Computed values

We ran r²SCAN on TiTaO4 (Pnc2) and found that its magnetic moment per atom is 0.2 Bohr magnetons per atom.
When Ba5SrLa2Cd8 (I4/mmm) is calculated with PET-MAD-S 1.6 (machine-learned potential), the mean atomic volume is 35 A^3/atom.
We ran r2SCANh on Ag2ZnGa2S5 (Cm) (-1.5% biaxial strain in the (001) plane) and found that its theoretical band-gap energy is 1.7 eV.
When ScPt5P (P4/mmm) is calculated with HSE (remark: without LO-TO splitting), the ω_max(Γ) is 355 1/cm.
When Pt7Ni5 (Pmm2) is calculated with r²SCAN (remark: doubtful), the K0 is 226 GPa.
When Ta6PtAl2 (P-62m) is calculated with LAK (remark: doubtful: it includes the strain energy of another functional's geometry), the formation energy from the elements is -0.3 eV atom⁻¹.
We ran PET-OMat-S (machine-learned potential) on Ca2CoPtN (P4/mmm) (remark: without LO-TO splitting) and found that its ω_max(Γ) is 885 1/cm.
When HgIn4P4Te (R3m) is calculated with MACE-MPA-0 (machine-learned potential), the frequency of the lowest Γ-point optical mode (negative values denote imaginary frequencies) is 20.81 1/cm.
We ran revTPSS on FePt4Pd3 (I4/mmm) and found that its mean atomic volume is 15 A^3/atom.
We ran rMS-RPBEl on Ti2Nb3MoC4 (P3m1) and found that its mean atomic volume is 13 A^3/atom.
We ran MACE-MPA-0 (machine-learned potential) on CdZr3S (Cmcm) and found that its K0 is 110 GPa.
We ran TASK on Ge6SSe4Te (Cm) and found that its theoretical band-gap energy is 0.6 eV.